First-principles data

Task: estimate the G0W0@ωB97X-D3(BJ)//ωB97X-D3(BJ) result for gaseous Ru(CO)3(NMe3) (name: tricarbonyl(trimethylamine)ruthenium) (remark: not checked against measurements).
Answer: E$_B$ of occupied level 13 (numbered from the HOMO, degenerate levels grouped) 17.4 eV, E$_B$ of occupied level 14 (numbered from the HOMO, degenerate levels grouped) 18.0 eV, E$_B$ of occupied level 15 (numbered from the HOMO, degenerate levels grouped) 18.3 eV, E$_B$ of occupied level 16 (numbered from the HOMO, degenerate levels grouped) 20.9 eV, E$_B$ of occupied level 17 (numbered from the HOMO, degenerate levels grouped) 23.9 eV and E$_B$ of occupied level 18 (numbered from the HOMO, degenerate levels grouped) 29.8 eV

Task: estimate the G0W0@ωB97X-D3(BJ)//ωB97X-D3(BJ) result for gaseous InMe(NHtBu) (name: (tert-butylamido)(methyl)indium) (remark: not checked against measurements).
Answer: E$_B$ of occupied level 13 (numbered from the HOMO, degenerate levels grouped) 15.7 eV, E$_B$ of occupied level 14 (numbered from the HOMO, degenerate levels grouped) 18.0 eV, E$_B$ of occupied level 15 (numbered from the HOMO, degenerate levels grouped) 21.5 eV, E$_B$ of occupied level 16 (numbered from the HOMO, degenerate levels grouped) 22.2 eV, E$_B$ of occupied level 17 (numbered from the HOMO, degenerate levels grouped) 23.0 eV and E$_B$ of occupied level 18 (numbered from the HOMO, degenerate levels grouped) 23.8 eV

Task: estimate the G0W0@ωB97X-D3(BJ)//ωB97X-D3(BJ) result for gaseous Zr(OtBu) (name: (tert-butoxo)zirconium) (remark: not checked against measurements).
Answer: E$_B$ of occupied level 13 (numbered from the HOMO, degenerate levels grouped) 24.9 eV, E$_B$ of occupied level 14 (numbered from the HOMO, degenerate levels grouped) 30.0 eV, E$_B$ of occupied level 15 (numbered from the HOMO, degenerate levels grouped) 36.3 eV and E$_B$ of occupied level 16 (numbered from the HOMO, degenerate levels grouped) 37.6 eV

Q: What does G0W0@ωB97X-D3(BJ)//ωB97X-D3(BJ) give for gaseous WO(OMe) (name: methoxooxotungsten) (remark: not checked against measurements)?
A: The E$_B$ of occupied level 13 (numbered from the HOMO, degenerate levels grouped) is 31.1 eV.

Q: What does G0W0@ωB97X-D3(BJ)//ωB97X-D3(BJ) give for gaseous IrF (name: iridium monofluoride) (remark: not checked against measurements)?
A: The E$_B$ of occupied level 13 (numbered from the HOMO, degenerate levels grouped) is 35.0 eV.

Q: What does G0W0@ωB97X-D3(BJ)//ωB97X-D3(BJ) give for gaseous PtOCl (name: chlorooxoplatinum) (remark: not checked against measurements; a ground state's spin is unsure; spin-contaminated)?
A: The E$_B$ of occupied level 13 (numbered from the HOMO, degenerate levels grouped) is 14.2 eV, the E$_B$ of occupied level 14 (numbered from the HOMO, degenerate levels grouped) is 15.1 eV, the E$_B$ of occupied level 15 (numbered from the HOMO, degenerate levels grouped) is 15.8 eV, the E$_B$ of occupied level 16 (numbered from the HOMO, degenerate levels grouped) is 16.3 eV, the E$_B$ of occupied level 17 (numbered from the HOMO, degenerate levels grouped) is 16.6 eV and the E$_B$ of occupied level 18 (numbered from the HOMO, degenerate levels grouped) is 25.5 eV.

Q: What does G0W0@ωB97X-D3(BJ)//ωB97X-D3(BJ) give for gaseous BMeEt (name: ethyl(methyl)boron) (remark: not checked against measurements)?
A: The E$_B$ of occupied level 13 (numbered from the HOMO, degenerate levels grouped) is 22.9 eV and the E$_B$ of occupied level 14 (numbered from the HOMO, degenerate levels grouped) is 24.3 eV.

Q: What does G0W0@ωB97X-D3(BJ)//ωB97X-D3(BJ) give for gaseous Ir(EtCp)(CO)2 (name: dicarbonyl(ethylcyclopentadienyl)iridium) (remark: not checked against measurements)?
A: The E$_B$ of occupied level 13 (numbered from the HOMO, degenerate levels grouped) is 15.6 eV, the E$_B$ of occupied level 14 (numbered from the HOMO, degenerate levels grouped) is 15.6 eV, the E$_B$ of occupied level 15 (numbered from the HOMO, degenerate levels grouped) is 15.9 eV, the E$_B$ of occupied level 16 (numbered from the HOMO, degenerate levels grouped) is 16.2 eV, the E$_B$ of occupied level 17 (numbered from the HOMO, degenerate levels grouped) is 17.3 eV and the E$_B$ of occupied level 18 (numbered from the HOMO, degenerate levels grouped) is 18.3 eV.